crystal; system; method; remark; result
amorphous InGaZnO4 (cooled at 3 K/ps); "O atom (bonded to 2 In and 2 Zn; 3.41 Å from the defect) at interstitial H (charge +1; as a hydroxyl; nearest metals Zn at 2.4 Å, In at 2.6 Å, In at 2.7 Å, Zn at 2.9 Å and Zn at 3.0 Å)"; LAK on r2SCAN geometries; "such values missed their lab check; a learned potential made the glass"; nuclear quadrupole coupling constant C_Q of ¹⁷O 1.65 MHz
amorphous indium gallium zinc oxide with an atomic ratio of In:Ga:Zn = 2:1:1; "O atom (bonded to 3 In and 1 Zn; 3.85 Å from the defect) at an O vacancy holding one H (charge -1; as H on metal; the missing O was bonded to 2 In and 1 Ga; nearest metals Ga at 1.5 Å, In at 1.7 Å, In at 2.3 Å, Ga at 3.8 Å and In at 3.9 Å)"; r²SCAN; "such values missed their lab check; a learned potential made the glass; metals trap two of the electrons, and in HSE06 such forms are almost never as stable as charge +1"; "nuclear quadrupole coupling constant C_Q of ¹⁷O -1.80 MHz; asymmetry η_Q of the quadrupole coupling tensor 0.14"